In the lab, unstrained WSnO4 (β, P213) shows an optical gap of 2.91 eV (powder, microcubes). α-WSnO₄ (+1.5% biaxial strain in the (001) plane, other dimensions held) was studied in HSE06 (remark: doubtful: two programs disagree under PBEsol), where its theoretical smallest direct gap equals 2.593 eV.
Within r²SCAN, tetragonal Pt₃Ni₂Au (space group No. 123) (remark: doubtful) is found to have a formation energy of -0.1 eV/atom.
Within MACE-MPA-0 (machine-learned potential), cubic Hf₂Ru₆C (space group No. 225) is found to have a longitudinal speed of sound in a polycrystal of 5.397 km/s, a transverse speed of sound in a polycrystal of 2.682 km/s and an elastic Debye temperature of 368.6 K.
monoclinic MgAgAl₄ (space group No. 12) (+2.4% biaxial strain in the (001) plane) was studied in GGA-PBEsol, where its lowest optical phonon at the zone centre (negative if imaginary) equals 76.55 cm⁻¹.
hexagonal RbCsSc₂S₄ (space group No. 187) was studied in rSCAN (remark: doubtful: it includes the strain energy of another functional's geometry), where its formation energy equals -2.0 eV/atom.
Within r2SCAN+SOC, ZnInGaGeN4 (space group Pm) is found to have a volume of 12 Å³/atom.
Within rMS-RPBEl, tetragonal TiIrAg₂ (space group No. 123) is found to have a volume of 16 Å³/atom.
trigonal Ti₂Re (space group No. 164) was studied in HSE06, where its density of states within about 0.2 eV of the Fermi level equals 0.573 states/eV per atom and its mean Fermi velocity equals 4.164 10⁵ m/s.
orthorhombic Li₃Ti₃Ir₃SnSi₂ (space group No. 44) (+1.5% biaxial strain in the (100) plane) was studied in GGA-PBEsol, where its energy relative to the unstrained cell equals 6.498 meV/atom and its mean in-plane stress, positive in tension equals 4.896 GPa.
Within r2SCAN+D3(BJ), FeAs2O (space group Pmc21) (-3.6% uniaxial strain along [100]) is found to have a longest distance from O to its first shell of neighbours of 1.910 Å and a mean transverse strain of 1.200 %.
Within HSE06, orthorhombic Sc₄As₃Se (space group No. 65) (on the lattice of Sc4As3S) is found to have a density of states within about 0.2 eV of the Fermi level of 0.189 states/eV per atom.
hexagonal Lu₄SnC₂Sb (space group No. 187) was studied in r²SCAN, where its formation energy equals -0.8 eV/atom.
orthorhombic Y₂Ru₄Ge₂AsP (space group No. 38) was studied in vdW-DF, where its formation energy equals -0.7 eV/atom.
tetragonal NiCu₈ (space group No. 139) was studied in GFN1-xTB (tight binding), where its elastic constant C44 equals 24.30 GPa, its Poisson's ratio (Hill average) equals 0.383, its longitudinal speed of sound in a polycrystal equals 3.600 km/s, its transverse speed of sound in a polycrystal equals 1.571 km/s and its elastic Debye temperature equals 220.8 K.
hexagonal BaLiSi (space group No. 194) was studied in AM05, where its density of states within about 0.2 eV of the Fermi level equals 1.530 states/eV per atom.
Within vdW-DF-cx, Mg2H2O3 (space group P-3m1) is found to have a lowest optical phonon at the zone centre (negative if imaginary) of 160.4 cm⁻¹.
Within OFR2, PbMg2S2Se (space group Cmc21) (remark: doubtful: it includes the strain energy of another functional's geometry) is found to have a formation energy of -1.1 eV/atom.
In experiments on unstrained PbTiO3 (P4mm), the thermal conductivity is 2 W/(m K) (single crystal). tetragonal lead titanate (space group No. 99) (+1% uniaxial strain along [100]) was studied in GGA-PBEsol (remark: doubtful), where its mean lattice thermal conductivity at 300 K equals 4.324 W/(m K), its lattice thermal conductivity across the c axis at 300 K equals 5.112 W/(m K), its lattice thermal conductivity along the c axis at 300 K equals 2.750 W/(m K) and its mean lattice thermal conductivity at 300 K with a single isotope of each element equals 4.333 W/(m K).
Within GGA-PBEsol, rhombohedral potassium dichloroiodate (KICl₂) (space group No. 166) is found to have an elastic constant C13 of 7.11 GPa, an elastic constant C33 of 12.53 GPa, an elastic constant C44 of 7.36 GPa, a Poisson's ratio (Hill average) of 0.356, a longitudinal speed of sound in a polycrystal of 2.238 km/s and a transverse speed of sound in a polycrystal of 1.058 km/s.
Within GGA-PBEsol, rhombohedral MnRhF₆ (space group No. 148) (remark: not the ground state) is found to have a bulk modulus of 36 GPa.
SrZrAsPO8 (space group Cm) was studied in HSE06 (remark: doubtful: it includes the strain energy of another functional's geometry), where its energy of mixing from SrZrP2O8 and SrZrAs2O8 in the C2/m structure equals 4.660 meV/atom.
Within vdW-DF2, tetragonal LuCu₂O₄ (space group No. 88) is found to have a net magnetic moment of 0.0 μB/atom.
orthorhombic Zn₂CdHgS₃Se (space group No. 38) (+1.5% biaxial strain in the (100) plane) was studied in r²SCAN (remark: without LO-TO splitting), where its highest zone-center phonon frequency equals 292 cm-1.
Within r2SCAN-L, antiperovskite Lu3AlC (space group Pm-3m) is found to have a volume of 21 Å³/atom.